* Zr2GeTe (R3m): DFT-r2SCAN nearest-neighbour bond length d(Zr–Ge) 2.66 Å, nearest-neighbour bond length d(Zr–Te) 3.00 Å
* SnPd2Ca2 (#15): DFT-r2SCAN free-carrier plasma frequency 3.41 eV, rms Fermi velocity ⟨v_F²⟩^(1/2) 3.96 ×10⁵ m/s, resistivity–mean free path product (ρλ) 18.8 ×10⁻¹⁶ Ω m², smallest principal plasma frequency 2.68 eV, maximum plasma energy ħω_p 4.46 eV, ρλ product along the best axis 12.5 ×10⁻¹⁶ Ω m²
* AlCuPdRh (#216): DFT-r2SCAN occupation n_4d per Rh atom 8.6, mean energy of the filled rhodium 4d states measured from the Fermi level -2.31 eV, occupation n_4d per Pd atom 9.4, mean energy of the filled palladium 4d states measured from the Fermi level -3.48 eV, occupation n_3d per Cu atom 9.7, mean energy of the filled copper 3d states measured from the Fermi level -2.37 eV
* CoNiTe4 (#10): r2SCAN+rVV10 width of the energy range where the principal components of Re ε differ in sign 0.00 eV, mean imaginary dielectric constant ε₂ due to interband transitions at wavelengths of 800 to 2500 nm 31
* RhCu4Zn5 (P4/mmm): DFT-r2SCAN real part of the dielectric function at 633 nm -14, imaginary part of the relative permittivity at 633 nm 9.3
* AlFe6Ti5 (#71): DFT-r2SCAN elastic constant C44 99.3 GPa, elastic constant C55 154 GPa, elastic constant C66 99.6 GPa
* C8H2Mn2O6 (#148): r2SCAN+rVV10 effective mass of conduction electrons within the a–b plane 28 m_e, conduction-band effective mass along c 17 m_e
* MgScHfS4 (Imma): DFT-HSE06 calculated E_gap 0.00 eV
* NpBi3Cs3Se8 (#166): r2SCAN+rVV10 principal EFG component V_zz at the Cs site -12.1 ×10²¹ V/m², η_Q(Cs) 0.50, abs(C_Q) for Cs 1.00 MHz, highest nuclear quadrupole resonance frequency of cesium 0.209 MHz, principal EFG component V_zz at the Bi site 8.39 ×10²¹ V/m², η_Q(Bi) 0.43
* Cu2Bi2CeO4S2 (#139): DFT-r2SCAN occupation n_5d per Ce atom 1.3, mean energy of the filled cerium 5d states measured from the Fermi level -5.01 eV, occupation n_4f per Ce atom 0.9, mean energy of the filled cerium 4f states measured from the Fermi level -2.42 eV, occupation n_6s per Bi atom 1.8, mean energy of the filled bismuth 6s states measured from the Fermi level -10.09 eV
* UBa2O4 (#55): r2SCAN+U c-axis hole effective mass 3.1 m_e
* Ga4Ag8Sr (#139): DFT-r2SCAN occupation n_4d per Ag atom 9.8, mean energy of the filled silver 4d states measured from the Fermi level -5.17 eV, occupation n_4s per Ga atom 1.3, mean energy of the filled gallium 4s states measured from the Fermi level -6.88 eV, occupation n_4p per Ga atom 2.7, mean energy of the filled gallium 4p states measured from the Fermi level -3.42 eV